crystal; space group; functional; result
Sr₃SbP; P2₁/c; r2SCAN+rVV10; "nearest neighbours (Sr–P) 2.98 Å; nearest neighbours (Sr–Sb) 3.32 Å"
Ba₇H₁₂Br₂; P-6; r2SCAN meta-GGA; "nearest neighbours (Ba–H) 2.56 Å; nearest neighbours (Ba–Br) 3.40 Å"